First-principles data

When CCHCHCH(O)CC on Mo(321) is calculated with rev-vdW-DF2, the net Bader charge of the adsorbate is -3.16 e, the work-function difference between the surface with and without the adsorbate, one adsorbate per 1.11 nm² is -0.14 eV and the highest harmonic wavenumber of the adsorbate is 2997 cm-1.

We ran rev-vdW-DF2 on Ru(tmm)(CO)2 adsorbed on Ru(10-11) (tmm: trimethylenemethane) and found that its net Bader charge of the adsorbate is -1.10 e, its work-function difference between the surface with and without the adsorbate, one adsorbate per 0.93 nm² is -0.23 eV and its highest harmonic wavenumber of the adsorbate is 3022 cm-1.